Simulation summary

[r2SCAN+rVV10] SnO(001) on top of Ba3SiO5(110): work of separation = 0.541 J/m², shortest distance across = 2.05 Å, interface dipole = 2.00 eV
[r2SCAN+rVV10] Co2FeSi(111) on top of CdBr2(0001) [4H polytype] (remark: this method failed a lab check: work of separation): work of separation = 0.691 J/m²
[r2SCAN+rVV10] CdF2(111) on top of MgGeP2(110): work of separation = 1.06 J/m², shortest distance across = 1.89 Å, interface dipole = -0.498 eV
[r2SCAN+rVV10] Re(0001) coating on TaN-ended ε-Fe2N-structured Ta2N(10−11): work of separation = 3.59 J/m², work of adhesion (at most twice the metal's surface energy) = 3.59 J/m², contact angle = 83.2 degrees, spacing = 2.11 Å
[r2SCAN+rVV10] Li2Se(110) on top of CuInSe2(110): work of separation = 0.990 J/m², shortest distance across = 2.45 Å, interface dipole = -0.920 eV
[r2SCAN+rVV10] P42/mnm MgF2(110) on F-43m ZnS(110): work of separation = 0.305 J/m², shortest distance across = 2.13 Å, interface dipole = -0.277 eV
[r2SCAN+rVV10] CaCN2(01-12) on top of LiF(100): work of separation = 0.566 J/m², shortest distance across = 2.19 Å, interface dipole = 0.231 eV
[r2SCAN+rVV10] Pb(111) coating on δ-MoN-structured MoN(10−10): work of separation = 0.960 J/m², work of adhesion (at most twice the metal's surface energy) = 0.931 J/m², contact angle = 0 degrees, spacing = 2.31 Å
[r2SCAN+rVV10] Li2S(110) on top of CdTe(110): work of separation = 0.263 J/m², shortest distance across = 2.65 Å, interface dipole = -0.545 eV
[r2SCAN+rVV10] TiO2(112) (I4_1/amd) on top of SrZnF4(001): work of separation = 1.51 J/m², shortest distance across = 1.96 Å, interface dipole = 0.477 eV
[r2SCAN+rVV10] TiH2(101) on top of AlP(110) (remark: this method failed a lab check: work of separation): work of separation = 1.29 J/m²
[r2SCAN+rVV10] Fm-3m SrF2(110) on P4mm BaTiO3(110): work of separation = 0.907 J/m², shortest distance across = 2.40 Å, interface dipole = -1.43 eV
[r2SCAN+rVV10] CaSO4(010) on top of CaO(100): work of separation = 0.530 J/m², shortest distance across = 2.33 Å, interface dipole = 0.614 eV
[r2SCAN+rVV10] LaCu2(10-10) on top of La2TiO5(001) (remark: this method failed a lab check: work of separation): work of separation = 1.58 J/m²
[r2SCAN+rVV10] P21/m TaSe3(001) on I4/mcm W5Si3(101): work of separation = 1.90 J/m², shortest distance across = 2.52 Å, contact potential = 1.17 eV
[r2SCAN+rVV10] hexagonal MoS2(0001) on top of Bi2Se3(0001): work of separation = 0.270 J/m², shortest distance across = 3.36 Å, interface dipole = 0.0138 eV
[r2SCAN+rVV10] IrO2(100) on top of ThN(111), lattice match 3: work of separation = 7.47 J/m², shortest distance across = 2.15 Å, contact potential = 2.47 eV
[r2SCAN+rVV10] BaTe(100) on top of HoN(100): work of separation = 0.495 J/m², shortest distance across = 3.32 Å, interface dipole = 0.216 eV
[r2SCAN+rVV10] NaF(100) on top of CaCl2(010), lattice match 2: work of separation = 0.322 J/m², shortest distance across = 2.27 Å, interface dipole = -2.52 eV
[r2SCAN+rVV10] P63/mmc Co(10-10) on P-1 In4Sn3O12(001) (remark: this method failed a lab check: work of separation): work of separation = 2.21 J/m²
[r2SCAN+rVV10] Lu2Si2O7(010) on top of Ca4As2O(103): work of separation = 1.31 J/m², shortest distance across = 2.11 Å, interface dipole = -0.797 eV
[r2SCAN+rVV10] P4/mmm Sr2Nb5O9(001) on Fm-3m SrO(100) (remark: this method failed a lab check: work of separation): work of separation = 1.10 J/m²
[r2SCAN+rVV10] CdCl2(0001) on top of trigonal La2O3(0001), lattice match 3: work of separation = 0.244 J/m², shortest distance across = 3.12 Å, interface dipole = -0.0645 eV
[r2SCAN+rVV10] R-3c Al2O3(0001) on Fm-3m SrF2(111): work of separation = 1.06 J/m², shortest distance across = 1.80 Å, interface dipole = 0.305 eV
[r2SCAN+rVV10] Fm-3m NaBr(100) on F-43m CuBr(110): work of separation = 0.126 J/m², shortest distance across = 2.47 Å, interface dipole = -0.684 eV
[r2SCAN+rVV10] BaO(100) on top of Rb2CaH4(001): work of separation = 0.267 J/m², shortest distance across = 2.93 Å, interface dipole = 0.150 eV
[r2SCAN+rVV10] Cu(100) on top of NdOCl(001) (remark: this method failed a lab check: work of separation): work of separation = 0.468 J/m²
[r2SCAN+rVV10] LiZnN(110) on top of In2O3(110): work of separation = 2.58 J/m², shortest distance across = 1.90 Å, interface dipole = -0.491 eV
[r2SCAN+rVV10] Cr3C2(001) on top of SrSnO3(001), lattice match 2 (remark: this method failed a lab check: work of separation): work of separation = 3.05 J/m²
[r2SCAN+rVV10] Fm-3m NaCl(100) on Ibam Na3AgO2(001): work of separation = 0.471 J/m², shortest distance across = 2.43 Å, interface dipole = 2.04 eV
[r2SCAN+rVV10] NaMgAs(101) on top of triclinic HfZrO4(110) [baddeleyite (110)]: work of separation = 1.04 J/m², shortest distance across = 1.96 Å, interface dipole = 0.0270 eV
[r2SCAN+rVV10] BaHCl(001) on top of SrZrN2(10-14): work of separation = 0.393 J/m², shortest distance across = 3.10 Å, interface dipole = 0.270 eV